{"formula": "amorphous HfO2 with 6.7 OH per nm²", "case": "surface Hf atom (bonded to 7 O, and to O of the adsorbate; 2.5 Å below the adsorbate-free surface's top heavy atom) beside intact adsorbed Si(OEt)4, coverage 0.84 per nm²", "xc": "r2SCAN on r2SCAN+rVV10 geometries", "remark": "one small patch, and a learned potential made the glass; a bond of the surface opens", "ground-state partial charge on Hf from Bader analysis [e]": 2.67, "final-state partial charge on Hf from Bader analysis, including the charge of the core hole [e]": 2.82}